Calculated properties

a-SiO<sub>2</sub> with 4.1 F/nm², ligand transfer F* + In(CH3)3 → CH3* + InF(CH3)2, which hands CH3 to a top Si atom (originally bonded to 3 O and 1 F), 1.45 nm² supercell / ωB97M-V//r2SCAN+rVV10 with a CCSD(T) cluster correction (remark: not checked against measurements; one patch of a glass that a learned potential made; the surface is metastable, as it has a lower form) / adsorption energy of the reactant in the initial state, negative when bound: -0.70 eV / energy of reaction between the separated reactants and the separated products: 0.22 eV / energy of the adsorbed product state with respect to the separated reactants: -0.48 eV / reaction energy of the product desorption step: 0.71 eV